Simulation summary

Within rev-vdW-DF2, BH2OCH(CH2N(CH3)2)(CH3)* → BHOCH(CH2N(CH3)2)(CH3)* + H* on the Ni(111) surface (remark: not checked against measurements) is found to have a reaction energy (each species adsorbed separately) of -0.41 eV. antipolar orthorhombic ZrO2 (Pbca) with 3.12 cat.% Ga, 3.12 cat.% Sc and charge-compensating oxygen vacancies (1.56% of O sites) (fully relaxed, single Zr30GaScO63 SQS) was studied in DFT (LDA) (remark: not checked against measurements), where its theoretical band gap (counting any defect levels) equals 3.64 eV. Within transition-state theory on optB88-vdW//r2SCAN+rVV10, the reaction Hf(NEtMe)4 → C12H31HfN4* + H* (by C-H scission; Hf(NEtMe)4 = tetrakis(ethylmethylamido)hafnium) at a full inhibitor layer of acetic acid (bound by AcOH → C2H3O2* + ½ H2; 7.4 per nm²), less one molecule per cell, on bare W(110) (1.48 nm² cell, gas at 10 Pa) (remark: not checked against measurements; an unconfirmed saddle; assumes that the H is carried off; with estimated vibrations) is found to have a log10 of the net rate per site in s⁻¹, ignoring competing reactions (150 °C) of -21.3, a log10 of the net rate per site in s⁻¹, ignoring competing reactions (250 °C) of -18.6 and a log10 of the net rate per site in s⁻¹, ignoring competing reactions (350 °C) of -16.8. Within transition-state theory on rev-vdW-DF2//r2SCAN+rVV10, the reaction O-H* + MoF6 → O-MoF5* + HF at a full inhibitor layer of (dimethylamino)trimethylsilane (bound by SiMe3(NMe2) + H* → SiC3H9* + C2H7N; 2.8 per nm²), less one molecule per cell, on a-SiO2 with a surface OH coverage of 4.1 per nm² (A = 1.45 nm², P = 10 Pa) (remark: not checked against measurements; one patch of a glass that a learned potential made; the slab has a lower form; with estimated vibrations) is found to have a Arrhenius activation energy of the reaction from the adsorbed state (400 °C) of 0.98 eV, a log10 of the rate constant of the reaction from the adsorbed state in s⁻¹ (400 °C) of 3.9, a log10 of the reverse rate constant in s⁻¹ (400 °C) of 6.9 and a log10 of the reaction probability per collision (400 °C) of -10.1. Within r2SCAN+rVV10, F-covered InP(110) at a coverage of 10.9 F atoms/nm², starting from the clean surface (1.47 nm² surface cell) (remark: a rebuilt layer, which a real surface needn't reach) is found to have a mean Bader charge before the modification (surface In bonded to 2 F of the added atoms) of 0.89 e, a mean Bader charge after the modification (surface In bonded to 2 F of the added atoms) of 1.33 e, a mean length of the intact back bonds to P before the modification (surface In bonded to 2 F of the added atoms) of 2.535 Å and a mean length of the intact back bonds to P after the modification (surface In bonded to 2 F of the added atoms) of 2.503 Å. Within transition-state theory on ωB97M(2)//PBE0-D3(BJ) with Lindemann falloff, the gas-phase reaction Al(CH3CH(CH2)CH3)2(CH2CHCH2) → AlH(CH3CH(CH2)CH3)(CH2CHCH2) + CH3C(CH2)CH3 (remark: the same calculation in ωB97M-V missed its lab check on main-group rates; a bond opens before this saddle, over an unknown barrier) is found to have a log10 of an upper bound on the rate constant in s⁻¹ (300 °C, in 100 Pa of N2) of 2.8. charge-compensated Er-doped tetragonal HfO2 (P42/nmc) with Er on 6.25% of cation sites and vacancies on 1.56% of O sites (lattice-matched to the polar phase's (111) plane under 0% biaxial strain, own minimum-energy orientation, cation disorder from a single Hf30Er2O63 SQS) was studied in DFT (r2SCAN) (remark: not checked against measurements; the tetragonal cell is distorted, and is tetragonal only on average), where its mean optical permittivity equals 4.67. tetragonal YRh2B2C (I4/mmm) (r2SCAN-optimized geometry) was studied in r2SCAN + spin-orbit coupling, where its ballistic conductance per area (across the (001) plane) equals 0.503 ×10¹⁵ S/m², its ballistic conductance per area (across the (100) plane) equals 0.549 ×10¹⁵ S/m², its ballistic conductance per area (across the (110) plane) equals 0.573 ×10¹⁵ S/m², its ballistic conductance per area (across the (101) plane) equals 0.539 ×10¹⁵ S/m² and its ballistic conductance per area (across the (111) plane) equals 0.563 ×10¹⁵ S/m². Within r2SCAN+rVV10, a regular In-O bond near the interface of amorphous Al2O3 on amorphous InGaZnO4 (2.0 Å into the amorphous InGaZnO4 from interface 1, total charge 0, reaction: In-O + NH3 → In-NH2 + H-O) (remark: one path at one site in one model; the bonds that change differ from those named; an end point may not be fully relaxed; not checked against measurements) is found to have an energy of the initial state relative to the neutral site alone and NH3 in the gas of -0.34 eV. A Zn atom (bonded to 3 O and 1 H; to 4 O without the defect; 1.68 Å from the defect) at interstitial H (charge -1; as H on metal; nearest metals Zn at 1.7 Å, Zn at 1.7 Å, In at 2.6 Å, Ga at 3.3 Å and Zn at 3.3 Å) in amorphous InGaZnO4 was studied in HSE06 on r2SCAN geometries (remark: such values missed their lab check; a learned potential made the glass; usually not the lowest form at this charge), where its quadrupole coupling C_Q of ⁶⁷Zn equals -11.1 MHz. tetragonal YNi2P2 (I4/mmm) (r2SCAN-optimized geometry) was studied in r2SCAN + spin-orbit coupling + Boltzmann transport with a constant mean free path (remark: the same calculation in r2SCAN missed its lab check), where its apparent carrier density from the size of the mean Hall coefficient at 295 K equals 2.13 ×10²² cm⁻³ and its Hall mobility at 295 K per nm of mean free path equals 1.87 cm²/(V s). SiH3(NEt2) adsorbed on hydroxylated monoclinic HfO2(-111), with 2.3 terminal OH and 2.3 bridging OH per nm² (intact molecule, surface coverage 0.76 nm^-2) was studied in r2SCAN+rVV10, where its deformation energy of the surface equals 1.38 eV, its deformation energy of the adsorbate equals 2.67 eV, its interaction energy of the deformed adsorbate and surface equals -5.60 eV and its nonlocal dispersion term of the adsorption energy equals -0.66 eV.